Task: estimate the r2SCAN+rVV10 result for FrCsMnF5 (space group Pmmm) (on the lattice of FrRbMnF5).
Answer: net moment 0.00 μB per atom

Task: estimate the DFT-r2SCAN result for trigonal BaFeS2O8 (space group P-3m1, No. 164) (+1.5% axial strain along [0001] at fixed cross-section).
Answer: net moment 0.33 μB per atom

Task: estimate the DFT-HSE06 result for rhombohedral sodium terbium selenide (NaTbSe2) (space group R-3m, No. 166) (biaxial ε_∥ = -3%, (11-20) plane).
Answer: net moment 1.50 μB per atom

Q: What does DFT-PBEsol give for monoclinic intermetallic Cr3Mg4Al4 (space group Cm, No. 8)?
A: The net moment is 0.90 μB per atom.

Q: What does TASK give for GdNiO2 (space group P4/mmm) (at 12 GPa)?
A: The net moment is 1.97 μB per atom.

Task: estimate the rSCAN result for hexagonal intermetallic Co3Cu (space group P-6m2, No. 187) (biaxial ε_∥ = +0.8%, (0001) plane).
Answer: net moment 1.31 μB per atom

Task: estimate the r2SCAN-L result for alpha-Sr2CrO4 (space group I4/mmm) (spins up-up-down).
Answer: net moment 0.07 μB per atom

Q: What does DFT (LDA) give for triclinic C7H7Cl2CuN7 (space group P-1, No. 2) (at p = 3 GPa)?
A: The net moment is 0.04 μB per atom.